r2SCAN run on alpha-gallium oxide, Pd_i (remark: the spin is unsure; a lower state may be missing) finished: Pd local moment for q = +2 (PAW sphere) = 1.20 μB, Pd local moment for q = +1 (PAW sphere) = 0.70 μB